Relaxed structures from a DFT study of an O vacancy near the interface of amorphous Al2O3 on ZnO(11-20)

They can include metastable forms and reference structures, such as a clean host or a free molecule. Learned potentials proposed many of the starting structures, and made any amorphous part.

A periodic cell (Al100O277Zn128, charge +1, net moment 1 μB), relaxed in HSE06:
505
Lattice="11.2082 10.4233 0 -11.2082 10.4233 0 0 0 24.4161" pbc="T T T"
Zn -3.68 13.154 0.249
Zn 7.557 13.131 0.262
O -7.241 7.178 0.499
O 3.954 7.187 0.503
O -1.583 1.763 0.582
Zn 3.841 5.179 0.623
O -3.649 10.058 0.585
O 7.563 10.061 0.592
Zn -1.655 10.232 0.592
Zn 9.553 10.22 0.585
O -1.513 12.181 0.591
Zn 3.856 15.597 0.6
O -3.641 4.611 0.711
O -3.652 15.056 0.711
O 1.885 15.074 0.75
Zn 1.861 2.631 0.784
O 1.873 4.646 0.777
O -1.74 7.3 0.801
Zn 2.021 7.949 0.807
Zn 7.64 7.944 0.815
Zn -3.577 7.956 0.821
O -9.196 9.827 0.8
O 2.015 9.844 0.82
O -7.426 12.51 0.83
O 3.797 12.531 0.827
Zn 1.879 13.072 0.796
O -1.728 17.721 0.825
Zn 2.008 18.351 0.763
Zn -1.885 5.257 0.885
Zn -7.451 10.502 0.923
Zn 3.76 10.525 0.923
Zn -1.89 15.689 0.917
Zn -0.865 2.54 2.248
O -4.485 12.523 2.194
O 6.717 12.518 2.203
O -0.805 4.545 2.35
O 4.734 4.664 2.294
Zn -4.557 5.212 2.256
O -4.516 7.217 2.349
Zn -6.373 7.818 2.257
Zn 4.838 7.829 2.263
O -6.328 9.809 2.333
O -0.822 9.785 2.338
O 4.873 9.817 2.337
O 10.389 9.791 2.333
Zn -10.167 10.415 2.341
Zn -4.479 10.57 2.298
Zn 6.729 10.566 2.302
Zn -0.85 12.968 2.266
O 4.738 15.091 2.281
Zn -4.564 15.642 2.265
O 1.033 1.984 2.382
O 1.122 7.197 2.434
O 6.688 7.221 2.351
Zn -0.736 7.828 2.411
Zn 1.036 10.425 2.358
O 1.05 12.414 2.389
Zn -6.328 13.12 2.383
Zn 4.881 13.123 2.393
O -0.796 14.967 2.361
O 1.131 17.624 2.42
Zn -0.724 18.257 2.42
Zn 1.03 5.242 2.488
Zn 1.042 15.672 2.463
O -1.735 1.976 3.919
O -3.621 4.608 3.925
O -7.292 7.219 3.904
O 3.91 7.221 3.906
O -3.591 9.806 3.895
O 7.614 9.804 3.899
O -7.299 12.404 3.939
O -1.727 12.398 3.932
O 3.904 12.406 3.944
Zn -3.588 13.057 3.858
Zn 7.612 13.057 3.86
O -3.617 15.03 3.925
Zn 2.029 2.582 3.969
O 2.025 4.565 4.014
Zn -1.748 5.181 3.983
Zn 3.875 5.242 3.96
O -1.715 7.165 3.986
Zn -3.583 7.819 3.966
Zn 7.627 7.818 3.968
Zn 2.044 7.851 4.031
O -9.175 9.818 3.974
O 2.026 9.82 3.99
Zn -7.299 10.416 3.955
Zn -1.723 10.418 3.962
Zn 3.902 10.42 3.961
Zn 9.482 10.42 3.954
Zn 2.027 13.012 3.991
O 2.024 14.994 4.003
Zn -1.743 15.605 3.991
Zn 3.876 15.663 3.95
O -1.714 17.588 3.988
Zn 2.05 18.27 4.018
Zn -0.781 2.572 5.533
Zn -4.49 10.408 5.543
Zn 6.707 10.407 5.541
O -4.489 12.39 5.515
O 6.705 12.389 5.51
O 1.09 1.955 5.58
O -0.778 4.554 5.583
O 4.819 4.577 5.562
Zn -4.519 5.199 5.552
Zn 1.086 5.187 5.629
O -4.501 7.18 5.592
O 1.103 7.168 5.628
O 6.701 7.177 5.59
Zn -6.366 7.802 5.551
Zn -0.772 7.789 5.596
Zn 4.838 7.803 5.556
O -6.359 9.779 5.555
O -0.783 9.77 5.581
O 4.837 9.779 5.564
O 10.427 9.768 5.57
Zn -10.123 10.399 5.586
Zn 1.084 10.406 5.606
O 1.094 12.384 5.608
Zn -6.356 13.018 5.555
Zn -0.779 12.995 5.554
Zn 4.839 13.018 5.565
O -0.778 14.975 5.589
O 4.817 15.001 5.557
Zn -4.515 15.621 5.554
Zn 1.086 15.608 5.624
O 1.104 17.589 5.615
Zn -0.771 18.209 5.595
Zn -3.545 12.976 7.141
Zn 7.646 12.979 7.131
O -1.697 1.922 7.162
Zn 2.051 2.566 7.174
O -3.569 4.537 7.151
O 2.037 4.545 7.233
Zn -1.699 5.153 7.218
Zn 3.902 5.178 7.196
O -1.691 7.135 7.218
O -7.292 7.155 7.178
O 3.911 7.157 7.184
Zn -3.558 7.775 7.21
Zn 2.041 7.781 7.245
Zn 7.645 7.771 7.209
O 7.641 9.747 7.152
O -9.167 9.751 7.187
O -3.556 9.752 7.157
O 2.028 9.759 7.213
Zn -7.3 10.385 7.165
Zn -1.689 10.368 7.232
Zn 3.898 10.389 7.176
Zn 9.508 10.363 7.213
O -1.678 12.349 7.196
O -7.287 12.369 7.167
O 3.908 12.37 7.176
Zn 2.038 12.99 7.225
O -3.57 14.957 7.153
O 2.03 14.969 7.231
Zn -1.698 15.572 7.226
Zn 3.894 15.598 7.19
O -1.698 17.555 7.21
Zn 2.044 18.194 7.233
O 1.125 1.917 8.795
Zn -0.753 2.513 8.77
O -0.753 4.494 8.832
O 4.837 4.535 8.818
Zn -4.503 5.153 8.758
Zn -0.742 7.75 8.819
Zn -6.347 7.764 8.792
Zn 4.855 7.769 8.799
O -6.345 9.74 8.762
O 4.844 9.742 8.777
O 10.447 9.714 8.834
Zn -4.469 10.347 8.796
Zn 6.72 10.345 8.784
Zn -10.111 10.354 8.8
Zn 1.1 10.377 8.837
O -4.451 12.331 8.784
O 6.728 12.328 8.762
Zn -0.739 12.939 8.819
Zn -6.308 12.977 8.758
Zn 4.869 12.978 8.777
O -0.764 14.92 8.842
O 4.836 14.96 8.808
Zn -4.496 15.572 8.763
Zn -0.745 18.157 8.812
Zn 1.108 5.138 8.86
O -4.478 7.131 8.853
O 1.129 7.118 8.883
O 6.721 7.127 8.85
O -0.759 9.725 8.861
O 1.144 12.358 8.873
Zn 1.102 15.548 8.869
O 1.127 17.536 8.865
Zn 2.12 2.541 10.345
O -3.553 4.48 10.329
O -3.561 14.905 10.341
O -1.668 1.81 10.382
Zn 3.925 5.141 10.444
O -7.251 7.111 10.422
O -1.653 7.061 10.427
O 3.951 7.115 10.432
O -9.16 9.696 10.379
O -3.52 9.677 10.378
O 2.038 9.713 10.418
O 7.672 9.667 10.361
Zn -7.307 10.362 10.352
Zn 3.894 10.376 10.376
O -7.226 12.354 10.378
O 3.979 12.36 10.409
Zn -3.481 12.924 10.38
Zn 7.687 12.922 10.351
Zn 3.904 15.551 10.432
O -1.66 17.485 10.418
O 2.048 4.524 10.496
Zn -1.682 5.072 10.471
Zn -3.519 7.712 10.462
Zn 7.682 7.701 10.461
Zn 2.089 7.755 10.468
Zn 9.546 10.233 10.522
O -1.624 12.252 10.454
Zn 2.106 12.962 10.494
O 2.03 14.958 10.499
Zn -1.682 15.49 10.496
Zn 2.088 18.149 10.455
Zn -1.643 10.258 10.561
Zn -0.667 2.353 11.943
O -6.296 9.717 11.916
O 4.914 9.731 11.934
O 1.226 1.767 11.97
Zn -4.422 5.059 12.004
O 6.792 12.252 12.037
Zn -0.585 12.79 12.033
Zn -6.301 12.915 12.037
Zn -4.417 15.502 12.017
O -0.679 4.329 12.07
Zn -0.752 7.621 12.076
Zn -6.333 7.721 12.058
Zn 4.865 7.74 12.069
Zn -10.04 10.178 12.092
Zn -4.401 10.211 12.082
Zn 6.803 10.218 12.06
O -4.418 12.248 12.052
Zn 4.875 12.909 12.085
O -0.698 14.767 12.086
O -6.336 14.929 12.125
O 4.881 14.935 12.091
Zn -0.759 18.015 12.081
Zn 1.146 5.113 12.178
O -4.475 7.044 12.234
O 6.717 7.062 12.241
O -0.694 9.591 12.227
Zn 1.194 10.236 12.161
O 1.299 12.206 12.153
Zn 1.14 15.515 12.226
O 1.214 17.589 12.241
O -0.711 20.006 12.189
O 1.214 7.142 12.252
O -3.197 4.113 13.131
O -3.214 14.547 13.143
O -1.966 6.497 13.219
O -3.139 9.228 13.19
O 8.06 9.254 13.189
O -8.572 9.43 13.222
O 2.659 9.398 13.227
O -2.006 16.918 13.19
O -7.533 12.024 13.3
Al 2.1 2.352 13.421
O 2.436 4.15 13.443
O 3.744 6.768 13.404
O -1.921 11.947 13.43
O 3.718 12.019 13.39
O 9.321 11.952 13.405
Al -3.461 12.868 13.447
Al 7.763 12.851 13.421
O 2.445 14.593 13.396
O 3.742 17.207 13.405
Al -7.068 10.324 13.478
Al 4.145 10.314 13.515
Al -1.555 4.803 13.614
Al 3.989 5.021 13.639
Al -3.357 7.531 13.575
Al 7.849 7.553 13.574
Al 2.287 7.749 13.597
Al 3.98 15.446 13.594
Al 2.284 18.189 13.586
Al -1.562 15.24 13.65
Al 2.166 12.817 13.761
Al -1.64 9.928 13.923
Al 9.586 9.92 13.899
O 0.199 15.975 14.348
O 0.683 2.769 14.361
O 0.215 5.5 14.37
O -5.693 10.014 14.443
O 0.548 13.287 14.357
O 5.518 9.968 14.477
O -0.111 0.232 14.594
O -0.14 10.671 14.634
Al -0.768 1.918 14.829
O -4.447 12.434 14.829
O 6.785 12.404 14.804
O 4.887 14.616 14.839
O -1.269 18.744 14.819
O -1.284 8.314 14.871
Al -0.836 12.364 14.854
O -6.389 14.587 14.907
O -1.629 3.67 15.026
Al -0.072 7.043 15.141
O 1.336 8.108 15.092
O -1.705 14.128 15.084
O 1.372 18.553 15.105
Al 1.366 4.302 15.172
Al -0.051 17.496 15.164
O -3.706 7.286 15.316
O 7.524 7.325 15.327
Al 1.261 14.764 15.287
Al -4.447 10.705 15.39
Al 6.787 10.675 15.38
O -2.684 10.384 15.515
O 8.554 10.375 15.512
O 2.741 5.602 15.677
Al 0.963 9.846 15.727
Al -10.213 9.877 15.725
O 2.396 10.777 15.747
O 2.729 15.967 15.693
O -8.834 10.884 15.795
O 2.488 13.402 15.769
Al 6.114 13.617 15.922
Al -5.123 13.629 15.964
O -4.381 4.836 16.22
Al 3.757 14.565 16.246
O 2.272 3.186 16.293
O -6.253 7.709 16.321
Al -2.27 7.768 16.273
O -4.423 15.281 16.265
Al -2.228 18.236 16.265
Al 3.722 4.176 16.361
Al -4.937 6.511 16.412
Al 6.327 6.553 16.427
O 4.974 7.703 16.352
O -1.068 1.814 16.59
O -0.906 6.606 16.647
O -1.1 12.24 16.612
O -0.912 17.088 16.642
Al -1.274 3.563 16.743
Al -1.243 13.999 16.783
Al 3.139 11.927 16.861
O -6.61 13.09 16.931
O 4.62 13.098 16.916
O 0.347 14.799 16.861
Al 3.441 6.77 16.988
Al -8.129 11.986 16.972
Al 3.426 17.163 16.969
O -4.9 10.502 17.071
O 6.337 10.479 17.067
Al -1.781 10.6 17.085
Al 9.447 10.601 17.086
O -0.129 9.738 17.241
O -0.123 20.158 17.213
O 7.226 13.144 17.323
O -3.984 13.172 17.359
O 4.465 5.372 17.541
O 4.53 15.787 17.456
Al -6.215 9.136 17.622
Al 5.032 9.136 17.634
O 1.716 6.884 17.739
O -2.532 8.777 17.658
O 8.701 8.796 17.676
O 1.718 17.234 17.718
Al -3.847 4.538 17.875
O -7.305 10.492 17.883
O 3.933 10.493 17.854
Al -3.81 14.983 17.906
O -4.027 6.568 17.971
Al 0.172 16.336 17.976
O -4.01 17.008 18
O -2.097 4.388 18.077
Al 0.129 6.156 18.063
O -2.044 14.847 18.135
Al -4.2 11.682 18.233
Al 7.023 11.67 18.223
O -7.351 7.887 18.398
O 3.881 7.902 18.432
O 2.153 12.042 18.455
O -2.546 11.154 18.625
O 8.682 11.171 18.614
O -9.037 12.038 18.609
Al -3.657 8.078 18.842
Al 7.591 8.086 18.872
Al -0.08 9.109 18.91
O 2.767 14.597 18.896
Al -0.109 19.461 18.866
O 0.283 4.678 18.989
Al 4.488 14.924 19.031
O 2.79 4.187 19.07
Al 4.513 4.528 19.11
O -5.087 9.101 19.131
O 6.148 9.105 19.146
Al 1.314 13.496 19.124
O -0.524 17.74 19.125
Al 2.342 18.066 19.141
Al 1.335 3.084 19.191
O -0.549 7.396 19.185
Al 2.379 7.667 19.192
Al -8.373 10.536 19.249
Al 2.85 10.589 19.206
O -4.949 14.607 19.25
O 6.234 14.58 19.213
O -9.584 9.232 19.32
O -0.328 2.384 19.431
O 1.653 9.264 19.35
O -0.349 12.822 19.363
O 0.365 15.178 19.381
Al -1.275 3.932 19.64
Al -1.251 14.386 19.728
O -4.922 11.905 19.925
O 6.292 11.898 19.909
Al -1.531 11.712 20.09
Al 9.681 11.687 20.104
O -0.82 9.994 20.229
O 10.38 9.952 20.199
O -2.577 2.786 20.278
O -2.566 13.212 20.308
Al -5.477 10.257 20.439
Al 5.74 10.262 20.446
O 2.124 6.602 20.493
O -3.089 7.735 20.46
O 8.158 7.736 20.494
Al -4.235 13.565 20.524
Al 6.963 13.559 20.494
O 2.183 17.064 20.491
Al -1.402 17.394 20.648
Al -1.455 6.996 20.719
O -7.271 10.287 20.678
O 3.939 10.328 20.655
Al 2.354 15.239 20.695
Al 2.474 4.81 20.833
O -1.643 5.226 20.84
O 4.211 15.162 20.782
O 4.282 4.749 20.872
O 1.759 13.492 20.892
O -1.722 15.665 20.897
O 1.655 3.174 20.991
O -4.295 4.402 21.765
O -0.152 7.646 21.781
O -4.548 9.659 21.82
O 6.658 9.663 21.831
O -4.284 14.807 21.818
O -0.163 18.07 21.765
O -1.082 1.168 21.979
Al -0.314 9.993 21.983
O -9.814 10.594 22.01
O 1.402 10.614 22.044
O -1.046 11.649 21.983
Al -0.323 20.356 21.956
O -5.733 6.847 22.127
Al -4.101 7.795 22.082
Al 7.124 7.801 22.113
Al 5.318 15.511 22.091
Al 1.617 17.532 22.143
Al 1.636 1.968 22.228
Al 5.369 5.093 22.185
O 5.49 6.851 22.162
Al 1.624 7.14 22.161
Al 1.664 12.416 22.221
Al -8.057 10.117 22.342
Al 3.163 10.142 22.333
Al -2.499 4.935 22.43
O 1.864 15.716 22.381
O 1.968 5.352 22.483
O -8.259 8.281 22.531
O 2.967 8.3 22.496
Al -2.525 15.377 22.497
O -2.654 6.802 22.667
O -7.897 12.018 22.694
O 3.325 12.022 22.709
O -2.708 17.225 22.771
O -2.38 3.333 23.089
O -2.399 13.75 23.13
Al -1.082 2.265 23.374
Al -6.61 7.928 23.391
Al 4.599 7.944 23.402
O -1.037 9.256 23.433
Al -1.064 12.724 23.389
O -1.026 19.656 23.441
O 0.68 2.681 23.549
Al -0.958 7.402 23.543
O 0.699 13.205 23.515
O -6.531 14.59 23.542
O 4.665 14.603 23.487
Al -0.968 17.8 23.547
O -0.852 5.354 23.569
O -6.669 9.812 23.566
O 4.532 9.828 23.568
Al -4.829 10.167 23.587
Al 6.378 10.175 23.6
O -5.072 11.998 23.619
O 6.148 12.007 23.622
O -0.882 15.761 23.585
Al -6.642 12.813 23.668
Al 4.582 12.83 23.662
Al 0.889 5.197 23.826
O -4.782 8.243 23.772
O 6.408 8.269 23.798
Al 0.866 15.539 23.777
O 0.891 7.063 23.932
O 0.888 17.432 23.906
